Calculated properties

r2SCAN+rVV10 gives Y4Sb2AsSe [No. 10] an interband imaginary permittivity ε″ at 0.5 eV of 2.0, an interband imaginary permittivity ε″ at 0.75 eV of 0.49, an interband imaginary permittivity ε″ at 1 eV of 0.95, an interband imaginary permittivity ε″ at 1.25 eV of 3.9, an interband imaginary permittivity ε″ at 1.5 eV of 5.9 and an interband imaginary permittivity ε″ at 2 eV of 8.1.
r2SCAN gives Sr2CuSn3 [Fmmm] (remark: metallic, and in good metals electrons carry most of the heat) a K/G of 1.53, a longitudinal speed of sound of 3.88 km s⁻¹, a transverse speed of sound of 2.29 km s⁻¹, an average elastic wave velocity v_m of 2.54 km s⁻¹, a T_D of 244 K and a minimum lattice thermal conductivity of 0.49 W/m·K.
r2SCAN gives PdAu2Ga8 [No. 12] a Re ε_r at 633 nm wavelength of -24 and an imaginary part of the dielectric constant at a wavelength of 633 nm of 24.
r2SCAN predicts that Y3Rh8Bi [No. 160] has a partial DOS of Y 4d states at E_F per eV and Y atom of 0.20, a partial DOS of Rh 4d states at E_F per eV and Rh atom of 0.56, a partial DOS of Bi 6s states at E_F per eV and Bi atom of 0.032 and a partial DOS of Bi 6p states at E_F per eV and Bi atom of 0.21.
r2SCAN predicts that VMo4 [No. 12] has an unscreened Drude plasma energy of 7.32 eV, a minimum principal-axis bare plasma energy ħω_p,min of 7.03 eV, a lowest plasmon frequency of 11.16 eV, a plasmonic FOM (−Re ε/Im ε) at 633 nm of 0.01, a solar absorptance of an opaque sample of 34 % and a VLT (10 nm film) of 14 %.
HSE06 predicts that Li3La2PuSe6 [No. 12] has a theoretical band gap of 2.11 eV.
r2SCAN predicts that Li3NpN3 [No. 221] has a net magnetization of 0.00 μ_B/atom.
r2SCAN predicts that PdRuF6 [No. 163] has a net magnetization of 0.00 μ_B/atom.
r2SCAN predicts that La2Ni3AuSi4 [P-4m2] has a partial DOS of La 5d states at E_F per eV and La atom of 0.58, a partial DOS of La 4f states at E_F per eV and La atom of 0.077, a partial DOS of Ni 3d states at E_F per eV and Ni atom of 0.46, a partial DOS of Au 5d states at E_F per eV and Au atom of 0.14 and a partial DOS of Si 3p states at E_F per eV and Si atom of 0.32.
r2SCAN predicts that Hf4Ge2CN [No. 164] has a CIE 1976 lightness of 76, a CIELAB a* (+ red, − green) of 2, a b* of -2 and a C* (CIELAB color) of 3.
r2SCAN predicts that LaYNb [No. 129] has a maximum niobium nuclear quadrupole resonance (NQR) frequency of 12.6 MHz.
r2SCAN predicts that Pd8Ge2Te [No. 12] has a stiffness coefficient c46 of 6.7 GPa.
r2SCAN+rVV10 gives C3H16As2N2O8 [C2/c] an average Bader charge of C of 0.20 e, an average Bader charge of H of 0.38 e, an average Bader charge of As of 2.82 e, an average Bader charge of O of -1.24 e and an average Bader charge of N of -1.17 e.
r2SCAN predicts that AgZnIn4 [No. 123] has a Re ε_r at 633 nm wavelength of -36 and an imaginary part of the dielectric constant at a wavelength of 633 nm of 20.
r2SCAN gives Ti4Fe5Al [No. 123] an interband imaginary permittivity ε″ at 0.5 eV of 23, an interband imaginary permittivity ε″ at 0.75 eV of 12, an interband imaginary permittivity ε″ at 1 eV of 8.9, an interband imaginary permittivity ε″ at 1.25 eV of 19, an interband imaginary permittivity ε″ at 1.5 eV of 25 and an interband imaginary permittivity ε″ at 2 eV of 33.
HSE06 predicts that Fe3AuN [No. 221] has a theoretical band gap of 0.00 eV.
r2SCAN predicts that Pd5AgAs [P4/mmm] has an interband imaginary permittivity ε″ at 3 eV of 13 and an interband imaginary permittivity ε″ at 5 eV of 5.3.
r2SCAN+rVV10 predicts that BaAl2Sb2 [No. 166] has a Sb 5p-band center vs. E_F (occupied states) of -3.09 eV.
r2SCAN predicts that Ba2Pd4AlSn [P-3m1] has a rigidity modulus of 21.5 GPa, a Young's modulus E of 57.5 GPa, a Poisson ratio (ν) of 0.34, a ρ of 7.01 g/cm3, a bulk modulus B of 57.1 GPa and a universal anisotropy index A^U of 0.94.
r2SCAN gives CaGa2Al6 [No. 123] a K_0 of 76 GPa.
r2SCAN gives Ta3W [No. 123] a 5d-projected electron count per Ta site in the occupied bands of 4.0, a Ta 5d-band center vs. E_F (occupied states) of -1.88 eV, a 5d-projected electron count per W site in the occupied bands of 5.0 and a W 5d-band center vs. E_F (occupied states) of -1.95 eV.
r2SCAN gives TlAgF4 [Cmmm] a d_NN(Tl–F) of 2.10 Å and a d_NN(Ag–F) of 2.40 Å.
r2SCAN gives Sc2CoPt9 [No. 123] (remark: metallic, and in good metals electrons carry most of the heat) a K/G of 2.44, a longitudinal speed of sound of 4.52 km s⁻¹, a transverse speed of sound of 2.33 km s⁻¹, an average elastic wave velocity v_m of 2.61 km s⁻¹, a T_D of 312 K and a minimum lattice thermal conductivity of 0.83 W/m·K.
r2SCAN gives zinc monoxide [No. 186] a K/G of 3.62, a longitudinal speed of sound of 5.99 km s⁻¹, a transverse speed of sound of 2.69 km s⁻¹, an average elastic wave velocity v_m of 3.04 km s⁻¹, a T_D of 397 K and a minimum lattice thermal conductivity of 1.2 W/m·K. When ZnO (wurtzite, P63mc) is measured, the transverse speed of sound is 2.945 km/s and the Debye temperature is 416 K (extrapolated to 0 K). When ZnO (zincite, P63mc) is measured, the longitudinal speed of sound is 6.4 km/s.